DFT results

Compound & Symmetry & Case & Functional & Remark & Result \\
\hline
H_i in a-In-Ga-Zn-O (In:Ga:Zn = 2:1:1) & - & number of atoms: 171, sample index: 3 & HISS + transition-state theory with r²SCAN prefactors & a learned potential made the glass; the activation energy is too high, to judge by measurements & log D0 (base 10, D0 in cm²/s) from the Arrhenius relation D = D0 exp(-Ea/kT), q = +1, 100 to 400 °C 0.3 \\
Ga-Zn-O in the amorphous phase (Ga:Zn at. ratio 1:2) & - & O atom (neighbours Zn at 1.86 Å (which has 4 O), Zn at 1.88 Å (4 O), Zn at 1.91 Å (4 O)), defect-free, melt-quenched sample 6 & LAK ΔSCF on r²SCAN geometries & not checked against measurements; a learned potential made the glass & oxygen 1s core-level binding energy minus its mean value in the film without defects -0.78 eV \\
fluorinated (1̄11)-oriented slab of monoclinic ZrO₂ with 18.0 × 10¹⁴ fluorine atoms per cm² & - & reaction Zr(NH3)2* + 4 F* → Zr vacancy + ZrF4(NH3)2(g) at a top Zr atom (originally bonded to 6 F; already out on the surface, 6.4 Å from its lattice site), 1.33 nm² cell of a rebuilt version of the surface & RPBE//r²SCAN+rVV10 & not checked against measurements; the last uptake includes an O atom's return to its site; the surface has many rebuilt forms, and lower ones may exist; the surface is metastable, as it has a lower form & etch product desorption energy 0.90 eV \\
gallium nitride (GaN) & - & Ca–S defect pair (Ca_Ga–S_N), minimum-energy configuration at every charge state & DFT-r2SCAN & not checked against measurements & donor level (1+/0) above Ev 0.02 eV; pressure coefficient of ε(+1/0) − EV -1 meV/GPa; d(EC − ET)/dp, +1/0 level 37 meV/GPa \\
unpassivated surface of amorphous Al₂O₃ & - & etch step CH3F(g) → CH3 (on 1 O) + F (on 1 Al), with the surface's O-Al and O-Al formed, and O-Al parted (CH3F breaking its C-F bond), supercell cross-section 1.11 nm² & HSE06-D3(BJ)//r²SCAN+rVV10 & one patch of a glass that a learned potential made & calculated gap between the highest occupied and lowest unoccupied levels of the thin slab before reaction, including surface states 5.36 eV; slab valence band maximum (VBM) including surface states, relative to vacuum, before reaction -8.05 eV; lowest unoccupied orbital energy of the initial slab on the absolute vacuum scale -2.69 eV; calculated Eg of the thin slab at the TS, surface states included 3.73 eV; calculated band gap of the thin slab with adsorbed products, including surface states 4.71 eV \\
zinc-blende GeSi & F-43m & vanadium (V, which isn't a vacancy) on Si's site & DFT-HSE06 & - & closest vanadium–germanium distance, charge state -1 2.44 angstrom; vanadium displacement from the lattice site in the -1 charge state 0.12 angstrom \\
Ni/NiAl(100) adlayer system with atomic Ni on the Al termination & - & cell cross-section 1.0 nm^2 & rev-vdW-DF2 & the program warned about an electronic state & Φ at 20.1 adsorbates per nm² 4.93 eV; mean Bader charge per adsorbate at 20.1 per nm² -0.58 e \\
V_O near the a-ZrO₂/a-Al₂O₃ interface & - & d = 2.0 Å from interface 1 into a-ZrO₂, local coordination 3 × Zr & TASK & one site in one model; not converged with the cell's size; the same calculation in HSE06 missed its lab check & U_eff = E(q+1) + E(q−1) − 2E(q) at q = -1 0.61 eV \\
Si dangling bond (backed by two Si and one O) near the interface of SiO2 on Si(001) under 1.5% biaxial tension & - & 0.7 Å into the Si from interface 2, total charge 0, reaction: Si• + H2 → Si-H + H & RPBE & one path at one site in one model; the same calculation in HSE06 missed its lab check & reaction energy at infinite separation of reactants and products 1.41 eV \\
the reaction Rh(EtCp)(chd)* → Rh(cyclo[CH2CHCHCHCHCH])(EtCp)* + H* on Rh(111) precovered with 5.7 NH per nm² & - & 1.57 nm² cell, chd: 1,3-cyclohexadiene & RPBE//rev-vdW-DF2 & it binds differently on the clean surface & ETS(covered) − ETS(clean), both relative to the gas phase 0.75 eV \\
Ga-Zn-O in the amorphous phase (Ga:Zn at. ratio 1:1) & - & O atom (bonded to 3 Ga; 3.28 Å from the defect) at an O vacancy (charge 0; the missing O was bonded to 1 Ga and 2 Zn; nearest metals Zn at 1.4 Å, Ga at 1.7 Å, Zn at 1.9 Å, Ga at 3.1 Å and Ga at 3.4 Å) & LAK on r²SCAN geometries & such values missed their lab check; a learned potential made the glass & nuclear quadrupole coupling constant C_Q of ¹⁷O 5.37 MHz \\
a-InGaZnO (In:Ga:Zn = 2:3:1) & - & O atom (bonded to 1 In, 1 Ga and 1 Zn at 1.84 to 2.06 Å), defect-free, melt-quenched sample 4 & r²SCAN with semicore states & such values missed their lab check; a learned potential made the glass & nuclear quadrupole coupling constant C_Q of ¹⁷O 5.59 MHz \\
β-gallium(III) oxide & - & Ga-site Na (Na_Ga), octahedral Ga site, neutral charge state, directionally averaged & HSE06 (partly with r²SCAN force constants) + T-matrix and Boltzmann transport & the same calculation in r2SCAN missed its lab check; rough, as an atom is too loosely held to be harmonic & n_defect for a 10% reduction in κL at 300 K 1.1e+19 cm⁻³; n_defect for a 50% reduction in κL at 300 K 1.9e+20 cm⁻³ \\
monoclinic zirconium dioxide & - & Ca–Si defect pair (Ca_Zr–Si_Zr), charge -2, C1 symmetry, atom: the defect's Si, with 4 O as neighbours & DFT-r2SCAN & - & on-site IFC along the stiffest principal axis (rest of the lattice fixed) 42.2 eV/Å²; self-force constant along the middle principal axis with the rest of the lattice frozen 38.8 eV/Å²; lowest eigenvalue of the single-atom Hessian (all other atoms frozen) 31.6 eV/Å² \\
monoclinic HfO2(001) between TaN(001) electrodes & - & N atom (bonded to 5 Ta at 2.02 to 2.46 Å; 3.5 Å from the defect's centre; in the electrode's outer plane) at Al on Hf's site (3.2 Å into the monoclinic HfO2(001) from the electrode's outer plane) in a stack & PBEsol ΔSCF on r²SCAN geometries & atoms' shifts narrowly missed their lab check; one small model of the interface; the stack has a lower, rebuilt form; includes a wider rearrangement of the stack; atoms move off their sites & N 1s core-electron binding energy (CEBE) from the Fermi level, with one-line calibration to experiment 397.95 eV; N 1s XPS chemical shift from the mean line of the electrode interior in the defect-free stack -0.06 eV; N 1s initial-state shift with respect to the average binding energy in the electrode interior of the defect-free stack -0.15 eV; N 1s final-state shift vs. the mean peak position in the electrode interior in the absence of the defect 0.09 eV \\
NO adsorbed on bare β-Si3N4(0001) & - & coverage 0.67 per nm², intact & r²SCAN+rVV10 & not checked against measurements; the surface is metastable, as it has a lower form & E_ads (negative for stable adsorption) -2.19 eV \\
acid hydrolysis of the Si–N bond of Si(NH₂)₂-NH in the Si(NH₂)₂NH(SiH₂NH)₃ ring (silicon nitride cluster model) with H₃O⁺ in aqueous solution & - & 3 extra explicit H2O, [etchant] = 1 M, associative pathway & ωB97M-V/SMD//B3LYP-D4 & this method missed its lab check & electronic energy of the entrance-channel complex relative to the separated-reactant asymptote -91.0 kJ/mol; electronic energy of the first transition state (Si-O bond formation) relative to the separated reactants -80.0 kJ/mol; ΔE_elec of the first intermediate (adduct) vs. separated reactants -99.5 kJ/mol; TS2 electronic energy (H transfer, vs. free reactants) -84.6 kJ/mol; ΔE_elec of INT2 (adduct) vs. separated reactants -102.6 kJ/mol; electronic energy change from the separate reactants to transition state 3 (2 hydrogen transfers) -72.9 kJ/mol \\
reconstructed amorphous InGaZnO₄ with OH, then OH replaced by Cl at 6.9 per nm² & - & recoil ejection of ZnCl from the surface, collective outward surface-normal recoil of 13.2 eV on ZnCl with its co-shared ligands, 3 Zn-O, 1 Zn-Cl and 2 Cl-Zn substrate bonds, Zn 1.70 Å below the highest atom, 1.16 nm² cell, 0 K, one trajectory & r²SCAN molecular dynamics & a learned potential made the glass & normal translational energy of ZnCl at t = 87.88 fs 4.99 eV; normal translational energy of ZnCl at t = 104.1 fs 3.94 eV; normal translational energy of ZnCl at t = 122.69 fs 2.98 eV; normal translational energy of ZnCl at t = 147.45 fs 2.04 eV; normal translational energy of ZnCl at t = 174.27 fs 1.34 eV; normal translational energy of ZnCl at t = 208.25 fs 1.07 eV \\
Si₀.₇₅Ge₀.₂₅(001) channel strained to Si with HfO₂/SiO₂ as gate dielectric & - & Si vacancy with added H (charge -1; 2.6 Å into the Si0.75Ge0.25 from the Si0.75Ge0.25/SiO2 interface at the channel's upper face; nearest its centre are H at 0.6 Å, Si at 2.0 Å and Si at 2.2 Å) in a stack & PBEsol on HSE06 geometries & atoms' shifts narrowly missed their lab check; one small model of the interface; the alloy is an ordered stand-in & initial-state Si 2p BE shift due to the defect for the atom with the 2nd highest of 3 distinct values 3.6 Å from its center -0.22 eV; defect-induced Si 2p core-level binding energy shift (initial-state approximation, single atom at 3.6 Å from the defect centre, highest-valued of 3 groups there) 0.11 eV; initial-state Si 2p binding energy shift due to the defect, for a single atom 3.7 Å from the defect centre -0.10 eV; initial-state Ge 2p binding energy shift due to the defect, for a single atom 3.8 Å from the defect centre -0.30 eV; initial-state Si 2p binding energy shift due to the defect, for a single atom 3.8 Å from the defect centre -0.13 eV; initial-state Si 2p binding energy shift due to the defect, for a single atom 4.2 Å from the defect centre -0.41 eV \\
ZrSiO4 & I41/amd & La on Zr's site next to interstitial H, charge +1, spin 1/2, about C1 symmetry, nucleus: H with 1 O at 0.99 Å, part of the defect, 5.44 Å from the atom with the most spin & DFT-HSE06 & this charge is never the stable one & isotropic ¹H HFCC a_iso -0.03 MHz; T(¹H) (A∥ = A_iso + 2T) 0.46 MHz; spin-up minus spin-down electron count in the atom's Voronoi cell 0.000 electrons \\
Pt(111) with adsorbed Pt(PF₃)₄ & - & - & detailed balance with unit sticking on r²SCAN+rVV10//rev-vdW-DF2 & the same calculation in rev-vdW-DF2 missed its lab check on binding energies & log10 of the thermal desorption rate constant k_des in s⁻¹ at 200 °C 8.9; log10 of the thermal desorption rate constant k_des in s⁻¹ at 300 °C 10.3; log10 of the thermal desorption rate constant k_des in s⁻¹ at 400 °C 11.2 \\
Si(100) p(2×2) with buckled dimers and no adsorbates & - & reaction AlMe2Cl → AlMeCl* + Me* (dissociative adsorption), slab area 1.18 nm² per cell & HSE06-D3(BJ)//r²SCAN+rVV10 & not checked against measurements & energy change on reactant adsorption (adsorbed minus separated) -2.12 eV; ΔE_rxn (separated reactants → product) -2.67 eV; reaction energy referenced to the separated reactants, for the most favorable site found -2.93 eV \\
a-Ta₃N₅ & - & reaction Ta-N + H2 → Ta-H + H-N of one molecule with one Ta-N bond, representative scissile bond of 2.18 Å, attacked Ta center 6-fold coordinated by N, departing N 3-fold by Ta, angled 92° and 95° from that bond & r²SCAN on r²SCAN+rVV10 geometries & not checked against measurements; a learned potential made the glass; the search is unsure in glasses with a metal & encounter complex energy relative to the infinitely separated molecule and glass 1.51 eV \\
excess Hf atom in non-crystalline Pd₈₀Si₂₀ & - & largest interstitial voids as initial sites, relaxed, arithmetic mean over sites & DFT-r2SCAN & a learned potential made the glass & q_Bader(Hf) at the lowest-barrier saddle point 1.83 e; volume of the Bader basin of Hf at the easiest hop's saddle 12.3 Å³; μ(Hf) at the saddle point, lowest-barrier hop 0 μ_B; nearest-neighbor distance of Hf at the saddle point of the lowest-barrier hop 2.52 angstrom \\